Simulation summary

Calculations on K in an interstitial position in luzonite-type Ga3AlAs4 (ordered phase of the alloy) with DD-RSH-CAM yield a distance from the K atom to its nearest neighbour, Ga (charge +1) of 2.73 Å.